Calculated properties

formula  symmetry  method  highest polar LO phonon frequency [cm^-1]
Ba1 Cu1 F1 Se1  P4/nmm  r2SCAN  355
K2PtCl6-type rubidium hexachlorozirconate  -  r2SCAN and r2SCAN+rVV10  355